Simulation summary

compound & symmetry & system & functional & result & experiment \\
\hline
Ge$_2$SiN$_4$ & R3m & - & PBEsol & computed lowest direct bandgap 1.908 eV & - \\
Ga2O3 & Ia-3 & at 4.5 GPa & optB88-vdW & computed lowest direct bandgap 2.881 eV & Ga2O3 (β, C2/m) at ambient pressure: smallest direct gap = 4.9 eV (ARPES) \\
Ra$_2$MgF$_6$ & I4/mmm & - & HISS & computed lowest direct bandgap 9.649 eV & - \\
TaPtIn & F$\bar{4}$3m & - & DD-r²SCANH & computed lowest direct bandgap 1.431 eV & - \\
NaLiZnO2 & P3m1 & - & mBJ & computed lowest direct bandgap 4.007 eV & - \\
CN$_2$OS$_2$ & P2$_1$2$_1$2$_1$ & pressure: 2 GPa & GW (G0W0@PBEsol) & computed lowest direct bandgap 4.395 eV & - \\
InAl$_2$P$_2$Sb & Imm2 & - & HSE06 & computed lowest direct bandgap 0.868 eV & - \\
CaAl$_4$As$_4$Se & R3m & - & r²SCAN+D3(BJ) & computed lowest direct bandgap 1.637 eV & - \\
ordered CdSe$_{0.4}$Te$_{0.6}$ & R3m & - & HSE12s+SOC & computed lowest direct bandgap 0.808 eV & - \\
InAl$_2$N$_3$ & P3m1 & +1% uniaxial strain parallel to [0001] & DD-PBE0 & computed lowest direct bandgap 2.327 eV & - \\
Ba$_2$Cd$_2$P$_2$O & I4/mmm & - & HSE06 & computed lowest direct bandgap 0.498 eV; G$_H$ 27.60 GPa; VRH Young's modulus 70.08 GPa; C11 104.6 GPa; C12 52.61 GPa; C13 20.20 GPa & - \\
Cd$_7$Se$_5$Te$_2$ & R3m & - & TASK & computed lowest direct bandgap 1.351 eV & - \\